Sn<sub>3</sub>AsTe<sub>2</sub> in C2/m, no. 12 by WC => density of states within about 0.2 eV of the Fermi energy 0.503 states/eV per atom
Co₂DySi₂ in I4/mmm, (100) slab, 3.8 Å film by PBEsol => density of states within about 0.2 eV of the Fermi energy 2.137 states/eV per atom, spin polarization near the Fermi level -59.47 %, highest spin magnetic moment among all atomic sites 4.615 μ_B
Ba<sub>3</sub>Ge<sub>4</sub>(100) slab in Immm, no. 71, film thickness 4.2 Å by PBEsol => density of states within about 0.2 eV of the Fermi energy 1.061 states/eV per atom
Sr<sub>4</sub>Zn in I4/m, no. 87 by vdW-DF-cx => density of states within about 0.2 eV of the Fermi energy 1.013 states/eV per atom
Zr<sub>2</sub>Ta<sub>3</sub>C<sub>5</sub>(001) slab in I4/mmm, no. 139, film thickness 11.3 Å by r2SCAN => density of states within about 0.2 eV of the Fermi energy 0.293 states/eV per atom
Zr4Ag3 in I4/mmm, (100) surface, 5.0 Å film by PBEsol => density of states within about 0.2 eV of the Fermi energy 1.191 states/eV per atom
Zr3Ag5, (110) film, about 7 Å thick, with Au for the outermost Ag by MS1 => density of states within about 0.2 eV of the Fermi energy 0.581 states/eV per atom
Mg<sub>5</sub>YAg<sub>6</sub>(001) slab in P2/m, no. 10, film thickness 7.1 Å by PBEsol (remark: doubtful) => density of states within about 0.2 eV of the Fermi energy 0.591 states/eV per atom
ScTi<sub>2</sub>N<sub>2</sub> in Immm, no. 71 by MS1 => density of states within about 0.2 eV of the Fermi energy 0.492 states/eV per atom
Ca2LaAg2Ge2 in R-3m, (11-20) surface, 9.1 Å film by PBEsol => density of states within about 0.2 eV of the Fermi energy 0.476 states/eV per atom
TiIrAu, (100) film, ≈13-Å-thick layer with the outermost Au substituted by Cu, indices in the ordered crystal's lattice basis by HSE06 => density of states within about 0.2 eV of the Fermi energy 0.500 states/eV per atom
Zr<sub>3</sub>B<sub>4</sub>(100) slab in Immm, no. 71, film thickness 8.0 Å by HSE06 => density of states within about 0.2 eV of the Fermi energy 0.324 states/eV per atom
9R Cu(10-11) slab, film thickness 10.8 Å by HSE06 => density of states within about 0.2 eV of the Fermi energy 0.231 states/eV per atom
ZrIn<sub>2</sub>, (001) film, approx. thickness 14 Å, Zn instead of the outermost In by LDA (VWN) => density of states within about 0.2 eV of the Fermi energy 0.558 states/eV per atom
Y3PdCu2 in P4/mmm, (101) surface, 9.8 Å film by SCAN+rVV10 => density of states within about 0.2 eV of the Fermi energy 0.860 states/eV per atom
Co<sub>2</sub>Pt<sub>2</sub>NiAl, (110) film, approx. thickness 8 Å, Ti instead of the outermost Al by r2SCAN => density of states within about 0.2 eV of the Fermi energy 0.759 states/eV per atom, spin polarization near the Fermi level -38.44 %, highest spin magnetic moment among all atomic sites 2.263 μ_B
Sc4SnC2Se in P-6m2, (11-20) surface, 6.8 Å film by r2SCAN => density of states within about 0.2 eV of the Fermi energy 0.191 states/eV per atom
Sc2ZrGa2 in P4/mbm by LDA => density of states within about 0.2 eV of the Fermi energy 1.254 states/eV per atom
K<sub>3</sub>WS<sub>4</sub> in I-43m, no. 217 by r2SCAN+SOC => density of states within about 0.2 eV of the Fermi energy 0.708 states/eV per atom
ZrPtZn<sub>2</sub> in F-43m, no. 216 by PBEsol => density of states within about 0.2 eV of the Fermi energy 0.405 states/eV per atom, Fermi-surface average of v<sub>F</sub> 3.511 10⁵ m/s, G<sub>Hill</sub> 28.35 GPa, Young's modulus E in the Hill approximation 80.11 GPa, elastic stiffness coefficient c<sub>11</sub> 165.1 GPa, elastic stiffness coefficient c<sub>12</sub> 147.2 GPa
MgSc<sub>5</sub>Ni<sub>4</sub>(110) slab in P4/mmm, no. 123, film thickness 6.7 Å by r2SCAN (remark: doubtful) => density of states within about 0.2 eV of the Fermi energy 0.679 states/eV per atom
La<sub>3</sub>Cu(110) slab in P4/mmm, no. 123, film thickness 7.7 Å by LDA (remark: doubtful) => density of states within about 0.2 eV of the Fermi energy 1.540 states/eV per atom
CsCl-type TiRu(110) slab, film thickness 6.5 Å by PBEsol => density of states within about 0.2 eV of the Fermi energy 0.750 states/eV per atom
SrRhPdP<sub>2</sub> in I-4m2, no. 119 by HSE06 => density of states within about 0.2 eV of the Fermi energy 0.404 states/eV per atom